Simulation summary

- hydroxylated (101) surface of α-cristobalite SiO2, 4.9 OH nm⁻², all single silanols, reaction O-GaMe2* → O-Ga(CH2)* + CH4 (hydrogen transfer between ligands; following O-H* + GaMe3 → O-GaMe2* + CH4; the grafted Ga is bonded to one O and one OH of the surface), 1.63 nm² cell: r2SCAN+rVV10 ΔZPE‡ -0.19 eV
- monoclinic ZrO2(-111) ALD starting surface with 4.5 bridging hydroxyls (OH) per nm², reaction OH* + CF3COOH → O2CCF3* + H2O (surface group's replacement), 1.33 nm² cell: r2SCAN+rVV10 (remark: the saddle covers only a later part of the step) ZPE(TS) − ZPE(initial state of the path) 0.00 eV, zero-point vibrational energy (ZPVE) correction to the TS energy, relative to the separated reactants 0.01 eV
- hydroxylated α-Al2O3(0001), with 15.3 bridging OH per nm², reaction O-H* + Hf(MeCp)2Me(OMe) → O-Hf(MeCp)2(OMe)* + CH4 (first ligand exchange), 1.37 nm² cell: r2SCAN+rVV10 ZPE contribution to the surface reaction barrier Ea, referenced to the adsorbed reactant -0.13 eV, zero-point vibrational energy (ZPVE) correction to the TS energy, relative to the separated reactants -0.12 eV, change in zero-point energy on adsorption, before reaction 0.02 eV, zero-point vibrational contribution to the energy of reaction, from isolated reactants to isolated products -0.09 eV
- H-terminated Si0.5Ge0.5(001)-(2×1) at the in-plane lattice parameter of Si (−2.0% strain), reaction H* + H* → H2(g) (recombinative desorption) at neighbouring atoms of two dimers in one row (Si-H and Si-H), 2.36 nm² cell: r2SCAN+rVV10 (remark: one random arrangement of the alloy) ΔZPE‡ -0.10 eV, ZPE correction to the reaction energy, with separated products as the final state -0.16 eV
- clean Mo(110), reaction WF5* → WF4* + F* (further dissociation; following WF6 → WF5* + F*; the grafted W is bonded to four Mo of the surface), 1.12 nm² cell: r2SCAN+rVV10 ΔZPE‡ 0.00 eV, zero-point vibrational energy (ZPVE) correction to the reaction energy -0.02 eV
- Cu(111) with 1.1 I per nm² on its terrace, etch step *CuI + *I → CuI2(g) (the Cu is an adatom, and takes I from the terrace), 0.88 nm² cell: r2SCAN+rVV10 zero-point energy correction to the barrier height -0.01 eV
- β-Si3N4(0001) with mixed NH2 (6.0 per nm²) and NH (6.0 per nm²) termination, reaction N-InMe2* + NH3 + NH3 → N-InMe(NH2)* + CH4 + NH3 (co-reactant's ligand exchange; following N-H* + InMe3 → N-InMe2* + CH4; the grafted In is bonded to one N and two NH2 of the surface), 1.50 nm² cell: r2SCAN+rVV10 ZPE contribution to the surface reaction barrier Ea, referenced to the adsorbed reactant -0.17 eV, zero-point vibrational energy (ZPVE) correction to the TS energy, relative to the separated reactants -0.02 eV, zero-point correction to the co-adsorption energy of both molecules before reaction 0.15 eV, zero-point vibrational contribution to the energy of reaction, from isolated reactants to isolated products 0.00 eV
- otherwise H-covered Si(110), reaction SiH3Cl(g) → SiH2Cl* + H* (dissociative adsorption) at two top atoms that surface each other across a trough (bare Si and bare Si), 1.25 nm² cell: r2SCAN+rVV10 ZPE contribution to the surface reaction barrier Ea, referenced to the adsorbed reactant -0.06 eV, zero-point vibrational energy (ZPVE) correction to the TS energy, relative to the separated reactants -0.05 eV, change in zero-point energy on adsorption, before reaction 0.01 eV, difference in zero-point energy between the product and the separated reactants (product minus reactants) 0.05 eV
- OH-terminated 4H-SiC(0001) (one OH per surface Si atom), etch step (*C)3Si(OH) + H2O(g) → (*C)2Si(OH)2 + *CH (H2O breaking the Si-C back bond), 0.98 nm² cell: r2SCAN+rVV10 (remark: on the hexagonally stacked one of this polytype's two terraces; the saddle covers only a later part of the step) zero-point contribution to the activation barrier measured from the adsorbed reactant -0.09 eV, zero-point vibrational energy (ZPVE) contribution to the transition state energy relative to isolated reactants 0.02 eV
- amorphous Si2N2O surface with 1.7 NH2/nm², 3.4 OH/nm² and 3.4 NH/nm², etch step (*N)(*O)2Si(NH2) + HF(g) + H2O(g) → (*N)(*O)2SiF + H2O(g) + NH3(g) (HF replacing NH2, with H2O as the proton's relay), at the Si that starts bonded to O at 1.63, O at 1.64, N at 1.71 and N at 1.72 Å, whose 1.71 Å bond breaks, 1.18 nm² cell: r2SCAN+rVV10 (remark: one patch of a glass that a learned potential made; one site of one small amorphous model; the surface is metastable, as it has a lower form) zero-point contribution to the activation barrier measured from the adsorbed reactant 0.00 eV, zero-point vibrational energy (ZPVE) contribution to the transition state energy relative to isolated reactants 0.21 eV, zero-point correction ΔE_ZPE to the adsorption energy of the co-adsorbed reactant pair 0.20 eV
- chlorine-covered silicon (001)-2×1 surface with a single subsurface phosphorus atom immediately under the reacting site, reaction H(g) + Cl* → HCl(g) (abstraction by a radical) at a surface Si atom, 2.36 nm² cell: r2SCAN+rVV10 ZPE contribution to the surface reaction barrier Ea, referenced to the adsorbed reactant -0.01 eV, zero-point vibrational energy (ZPVE) correction to the TS energy, relative to the separated reactants 0.02 eV, change in zero-point energy on adsorption, before reaction 0.03 eV, zero-point vibrational contribution to the energy of reaction, from isolated reactants to isolated products 0.13 eV
- clean Ge(001)-(2×1), reaction Si3H8(g) → SiH(SiH3)2* + H* (dissociative adsorption) at neighbouring atoms of two dimers in one row (bare Ge and bare Ge), 2.56 nm² cell: r2SCAN+rVV10 ZPE contribution to the surface reaction barrier Ea, referenced to the adsorbed reactant -0.08 eV, zero-point vibrational energy (ZPVE) correction to the TS energy, relative to the separated reactants -0.07 eV, change in zero-point energy on adsorption, before reaction 0.01 eV, difference in zero-point energy between the product and the separated reactants (product minus reactants) 0.02 eV